GGA-PBE predicts that an O_{N} center (next to 3 Mo and 3 Nb) in NbMo3C2N2 [P3m1] (+1.2% (0001) epitaxial strain, dopant fraction 1/8) has a near-Fermi-level density of states (DOS, window half-width ≈ 0.4 eV) of 0.332 states/eV per atom.
r²SCAN predicts that O substituting for N in Ti2NBr [P-6m2] (under -1% of biaxial strain in the (0001) plane (on the ordered crystal's own axes), 1 in 9) has a near-Fermi-level density of states (DOS, window half-width ≈ 0.4 eV) of 0.518 states/eV per atom.
GGA-PBEsol gives SrAlSi [P-6m2] a near-Fermi-level density of states (DOS, window half-width ≈ 0.4 eV) of 0.397 states/eV per atom.
GGA-PBE gives a neutral Si-on-Ge antisite in Si4GeC3 [P-43m] (32-atom cell) a near-Fermi-level density of states (DOS, window half-width ≈ 0.4 eV) of 0.105 states/eV per atom.
GGA-PBE predicts that a neutral V_{P} center in LaRu2P2 [I4/mmm] (simulation box of 25 atoms) has a near-Fermi-level density of states (DOS, window half-width ≈ 0.4 eV) of 0.613 states/eV per atom.
DFT-LDA gives B2 ScCu a near-Fermi-level density of states (DOS, window half-width ≈ 0.4 eV) of 0.798 states/eV per atom.
r²SCAN predicts that cubic BaPbO3 (remark: doubtful) has a near-Fermi-level density of states (DOS, window half-width ≈ 0.4 eV) of 0.082 states/eV per atom.
optB88-vdW predicts that N substituting for C (next to 3 Nb and 1 Si) in NbSiC2 [P3m1] (25% N) has a near-Fermi-level density of states (DOS, window half-width ≈ 0.4 eV) of 0.407 states/eV per atom.
PBEsol+D3(BJ) predicts that CuO [P4_2/mmc] has a near-Fermi-level density of states (DOS, window half-width ≈ 0.4 eV) of 0.548 states/eV per atom.
r²SCAN predicts that a neutral C interstitial in TaC [P63mc] (36-atom cell) has a near-Fermi-level density of states (DOS, window half-width ≈ 0.4 eV) of 0.349 states/eV per atom.
GGA-PBEsol predicts that an Y_{Ba} center in Ba3N [P6_3/mcm] (1 out of 18) has a near-Fermi-level density of states (DOS, window half-width ≈ 0.4 eV) of 0.930 states/eV per atom.
GGA-PBEsol predicts that a C_{N} center in rock-salt ZrN (1 out of 16) has a near-Fermi-level density of states (DOS, window half-width ≈ 0.4 eV) of 0.319 states/eV per atom.
GGA-PBEsol predicts that a neutral V_{Pd} center (next to 6 In and 3 Lu) in LuPdIn [P31m] (simulation box of 27 atoms) has a near-Fermi-level density of states (DOS, window half-width ≈ 0.4 eV) of 0.561 states/eV per atom.
r²SCAN gives CoNi3Si8 [P4/mmm] a near-Fermi-level density of states (DOS, window half-width ≈ 0.4 eV) of 0.164 states/eV per atom.
GGA-PBE gives a neutral V_{Sr} center (4-fold site) in Sr3Hg2 [P4/mbm] (simulation box of 30 atoms) a near-Fermi-level density of states (DOS, window half-width ≈ 0.4 eV) of 0.843 states/eV per atom.
LAK predicts that Pd2Si [I4/mmm] (under +1.5% of biaxial strain in the (001) plane) has a near-Fermi-level density of states (DOS, window half-width ≈ 0.4 eV) of 0.404 states/eV per atom.
rSCAN predicts that a Ti_{Mo} center (6-fold site) in Nb3Mo3Al2C4 [P-3m1] (with 16.7% titanium) has a near-Fermi-level density of states (DOS, window half-width ≈ 0.4 eV) of 0.417 states/eV per atom.
r²SCAN gives a neutral S vacancy (next to 2 Mo and 1 Re) in a sheet of MoReS4 (36-atom cell) a near-Fermi-level density of states (DOS, window half-width ≈ 0.4 eV) of 0.295 states/eV per atom.
GGA-PBE gives Si5C4Ge [Cm] a near-Fermi-level density of states (DOS, window half-width ≈ 0.4 eV) of 0.096 states/eV per atom.
GGA-PBEsol gives V12SnGeSi2 [Fm-3] (remark: doubtful) a near-Fermi-level density of states (DOS, window half-width ≈ 0.4 eV) of 1.098 states/eV per atom.
GGA-PBEsol gives an As_{P} center in Nb2CP MAX phase (1 out of 8) a near-Fermi-level density of states (DOS, window half-width ≈ 0.4 eV) of 0.341 states/eV per atom.
vdW-DF-C09 gives a neutral V_{Te} center in Sn2S2SeTe [P3m1] (simulation box of 24 atoms) a near-Fermi-level density of states (DOS, window half-width ≈ 0.4 eV) of 0.308 states/eV per atom.
rVV10 predicts that TiNbSi4 [Amm2] has a near-Fermi-level density of states (DOS, window half-width ≈ 0.4 eV) of 0.395 states/eV per atom.
r2SCAN+rVV10 predicts that Ag6In8BiSb [Cm] has a near-Fermi-level density of states (DOS, window half-width ≈ 0.4 eV) of 0.340 states/eV per atom and a mixing enthalpy with respect to Pm Ag3In4Sb and Pm Ag3In4Bi of -1.933 meV atom⁻¹.
r²SCAN gives HfTh3Pd12 [P-3m1] a near-Fermi-level density of states (DOS, window half-width ≈ 0.4 eV) of 0.214 states/eV per atom.
GGA-PBE gives Hf3ZrN4 [Pm-3m] a near-Fermi-level density of states (DOS, window half-width ≈ 0.4 eV) of 0.276 states/eV per atom.
r²SCAN predicts that a Pb_{As} center in YCuAsP [P4/nmm] (with 25% lead) (remark: doubtful) has a near-Fermi-level density of states (DOS, window half-width ≈ 0.4 eV) of 0.258 states/eV per atom.
WC predicts that Ti2CN [R-3m] has a near-Fermi-level density of states (DOS, window half-width ≈ 0.4 eV) of 0.317 states/eV per atom.
GGA-PBEsol predicts that LuOs3B2 [P6/mmm] has a near-Fermi-level density of states (DOS, window half-width ≈ 0.4 eV) of 0.562 states/eV per atom.
r²SCAN predicts that Ta4W2CN5 [Pm] has a near-Fermi-level density of states (DOS, window half-width ≈ 0.4 eV) of 0.312 states/eV per atom.
AM05 gives Pt2Ni6GeSi7 [Pm] a near-Fermi-level density of states (DOS, window half-width ≈ 0.4 eV) of 0.284 states/eV per atom.
r²SCAN predicts that an In_{Si} center in MnP-type PtSi (with 25% indium) has a near-Fermi-level density of states (DOS, window half-width ≈ 0.4 eV) of 0.210 states/eV per atom.